Calculated properties

We ran the Bethe-Salpeter equation (on r²SCAN's bands) on K4PtHf4O12 (P-3m1, no. 164) and found that its E_b^BSE (lowest singlet exciton) is 1.691 eV, its splitting between the lowest singlet and the first non-dark singlet is 1163 meV and its E(S_1) − E(T_1) is 392.4 meV. We ran the Bethe-Salpeter equation (on r²SCAN's bands) on C6Cl6 (P21/c, no. 14) and found that its E_b^BSE (lowest singlet exciton) is 1.627 eV, its energy offset ΔE of the lowest optically bright exciton from the lowest singlet state is 938 meV, its splitting between the lowest singlet and the first non-dark singlet is 938 meV, its total oscillator strength f_tot of the first bright exciton is 0.25 per nm³, its oscillator strength of the first bright exciton along its strongest polarization direction is 0.7 per nm³ and its E(S_1) − E(T_1) is 706.8 meV. When SmHgW2O8 (P-1, no. 2) is calculated with the Bethe-Salpeter equation (on r²SCAN's bands), the E_b^BSE (lowest singlet exciton) is 0.863 eV, the energy offset ΔE of the lowest optically bright exciton from the lowest singlet state is 0.000 meV, the splitting between the lowest singlet and the first non-dark singlet is 0.000 meV, the total oscillator strength f_tot of the first bright exciton is 1.56 per nm³, the oscillator strength of the first bright exciton along its strongest polarization direction is 4.7 per nm³ and the E(S_1) − E(T_1) is 692.4 meV. When KTlMoO4 (C2/m) (gap: G0W0) is calculated with the Bethe-Salpeter equation (on r²SCAN's bands), the E_b^BSE (lowest singlet exciton) is 1.360 eV, the energy offset ΔE of the lowest optically bright exciton from the lowest singlet state is 201 meV, the splitting between the lowest singlet and the first non-dark singlet is 54 meV, the total oscillator strength f_tot of the first bright exciton is 0.21 per nm³, the oscillator strength of the first bright exciton along its strongest polarization direction is 0.6 per nm³ and the E(S_1) − E(T_1) is 463.5 meV. We ran the Bethe-Salpeter equation (on r²SCAN's bands) on CsAcS2 (R-3m, no. 166) and found that its E_b^BSE (lowest singlet exciton) is 0.427 eV, its energy offset ΔE of the lowest optically bright exciton from the lowest singlet state is 51 meV, its splitting between the lowest singlet and the first non-dark singlet is 0.000 meV, its total oscillator strength f_tot of the first bright exciton is 1.93 per nm³, its oscillator strength of the first bright exciton along its strongest polarization direction is 2.9 per nm³ and its E(S_1) − E(T_1) is 119.6 meV. We ran the Bethe-Salpeter equation (on r²SCAN's bands) on CsBrCl2 (P63/mmc, no. 194) and found that its E_b^BSE (lowest singlet exciton) is 1.934 eV, its E(S_1) − E(T_1) is 568.0 meV, its oscillator strength of the first bright exciton along its strongest polarization direction is 40.3 per nm³, its total oscillator strength f_tot of the first bright exciton is 13.45 per nm³, its splitting between the lowest singlet and the first non-dark singlet is 932 meV and its energy offset ΔE of the lowest optically bright exciton from the lowest singlet state is 1263 meV. We ran the Bethe-Salpeter equation (on r²SCAN's bands) on MoO3 (P4mm, no. 99) (gap: G0W0) and found that its E_b^BSE (lowest singlet exciton) is 0.178 eV, its energy offset ΔE of the lowest optically bright exciton from the lowest singlet state is 0.000 meV, its splitting between the lowest singlet and the first non-dark singlet is 0.000 meV, its total oscillator strength f_tot of the first bright exciton is 2.25 per nm³ and its oscillator strength of the first bright exciton along its strongest polarization direction is 3.4 per nm³. When TlPF6 (Pa-3, no. 205) is calculated with the Bethe-Salpeter equation (on r²SCAN's bands), the E_b^BSE (lowest singlet exciton) is 1.486 eV, the energy offset ΔE of the lowest optically bright exciton from the lowest singlet state is 0.000 meV, the splitting between the lowest singlet and the first non-dark singlet is 0.000 meV, the total oscillator strength f_tot of the first bright exciton is 19.41 per nm³, the oscillator strength of the first bright exciton along its strongest polarization direction is 19.4 per nm³ and the E(S_1) − E(T_1) is 1848.5 meV.